First-principles data

Within r²SCAN+rVV10, a surface Si atom (bonded to 4 N; 3.6 Å below the adsorbate-free surface's top heavy atom) beside reacted CF3COOH (split into C2F3O2 (on Si) and H (on N)) on amorphous Si3N4 with 4.3 NH2 and 4.3 NH per nm² (coverage 0.86 per nm²) (remark: one small patch, and a learned potential made the glass; the surface is metastable, as it has a lower form; other products may be lower) is found to have a distance from Si to its nearest bonded N neighbour of 1.72 Å and a longest Si-N bond distance of 1.77 Å.

A surface Si atom (bonded to 4 N; 3.4 Å below the surface's top heavy atom) of amorphous Si2N2O with 1.7 NH2, 3.4 OH and 3.4 NH per nm² was studied in r²SCAN+rVV10 (remark: one small patch, and a learned potential made the glass; the surface is metastable, as it has a lower form), where its distance from Si to its nearest bonded N neighbour equals 1.72 Å and its longest Si-N bond distance equals 1.84 Å.